## ordered Ta$_{0.5}$Nb$_{0.5}$C (11-20) [P-6m2], 6.2-Å-thick slab
PW91 results
DOS near E$_{F}$ (about ±0.2 eV): 0.606 states/eV per atom

## Li$_{2}$CaSi [P4/mmm]
PW91 results
remark: doubtful
DOS near E$_{F}$ (about ±0.2 eV): 0.691 states/eV per atom

## Si$_{2}$CGe (11-20) [R3m], 5.1-Å-thick slab
DFT-PBE results
DOS near E$_{F}$ (about ±0.2 eV): 0.332 states/eV per atom

## PtTe [R-3m]
DFT-PBE results
DOS near E$_{F}$ (about ±0.2 eV): 0.464 states/eV per atom
mean Fermi speed: 8.149 10⁵ m/s

## ordered Hf$_{0.5}$Ti$_{0.5}$Si (110) [P2$_{1}$/m], 15.1-Å-thick slab
DFT-PBEsol results
DOS near E$_{F}$ (about ±0.2 eV): 0.576 states/eV per atom

## eta-AuSn$_{4}$ (001) [Ccce], 6.5-Å-thick slab
DFT-PBEsol results
DOS near E$_{F}$ (about ±0.2 eV): 0.544 states/eV per atom

## zirconium dodecaboride (001) [Fm-3m], 3.7-Å-thick slab
DFT-r2SCAN results
DOS near E$_{F}$ (about ±0.2 eV): 0.477 states/eV per atom

## HfTaS2Te2 [P2/m], free-standing 2D crystal, 1-layer-thick film
r2SCAN+rVV10 results
DOS near E$_{F}$ (about ±0.2 eV): 0.510 states/eV per atom

## Si$_{3}$CGe$_{2}$ (11-20) [P3m1], 9.1-Å-thick slab
DFT-PBEsol results
remark: doubtful
DOS near E$_{F}$ (about ±0.2 eV): 0.163 states/eV per atom

## LaIr2Si2 [P4/nmm], (100) surface, 4.2 Å film
DFT-PBEsol results
DOS near E$_{F}$ (about ±0.2 eV): 0.557 states/eV per atom

## Al [Fm-3m]
rSCAN results
DOS near E$_{F}$ (about ±0.2 eV): 0.359 states/eV per atom
mean Fermi speed: 15.44 10⁵ m/s

## LiMg$_{2}$Sn [Cm]
DFT-PBEsol results
DOS near E$_{F}$ (about ±0.2 eV): 0.319 states/eV per atom
mean Fermi speed: 9.222 10⁵ m/s

## HfTa2C3 [Immm], (001) surface, 9.6 Å film
r2SCAN+rVV10 results
DOS near E$_{F}$ (about ±0.2 eV): 0.342 states/eV per atom

## WSiC2 [R3m], (11-20) surface, 9.3 Å film
WC results
DOS near E$_{F}$ (about ±0.2 eV): 0.394 states/eV per atom

## 2H-tantalum disulfide
PBE+D3(BJ) results
DOS near E$_{F}$ (about ±0.2 eV): 0.750 states/eV per atom

## RbCuBr3 [Pbcn], (010) surface, 12.2 Å film
DFT-PBEsol results
remark: not the ground state
DOS near E$_{F}$ (about ±0.2 eV): 0.360 states/eV per atom
spin polarisation near the Fermi level: -0.74 %
largest atomic spin magnetic moment: 0.405 μ_B

## Cu$_{2}$Al$_{3}$ (10-10) [P-3m1], 7.2-Å-thick slab
DFT (LDA) results
remark: doubtful: the k-mesh, or the interpolation on it, may be too coarse
DOS near E$_{F}$ (about ±0.2 eV): 0.387 states/eV per atom

## HfNi$_{3}$ (0001) [P6$_{3}$/mmc], 6.4-Å-thick slab
DFT-PBEsol results
remark: doubtful
DOS near E$_{F}$ (about ±0.2 eV): 0.799 states/eV per atom

## ZnSiAsBi [R3m]
DFT-PBEsol results
DOS near E$_{F}$ (about ±0.2 eV): 0.056 states/eV per atom

## Rh$_{3}$Te$_{4}$ (001) [C2/m], 11.8-Å-thick slab
DFT-PBEsol results
DOS near E$_{F}$ (about ±0.2 eV): 0.729 states/eV per atom

## zirconium carbosulfide MAX phase [P6$_{3}$/mmc]
DFT-PBEsol results
DOS near E$_{F}$ (about ±0.2 eV): 0.197 states/eV per atom

## C40 vanadium disilicide (0001) [P6$_{4}$22], 6.4-Å-thick slab
PW91 results
DOS near E$_{F}$ (about ±0.2 eV): 0.812 states/eV per atom

## TaMo$_{2}$S$_{5}$Se [Cm], ultrathin sheet, 1 ML
optB88-vdW results
DOS near E$_{F}$ (about ±0.2 eV): 0.354 states/eV per atom

## InSb$_{3}$Te$_{6}$ [Cm]
PBE+D3(BJ) results
remark: doubtful
DOS near E$_{F}$ (about ±0.2 eV): 0.101 states/eV per atom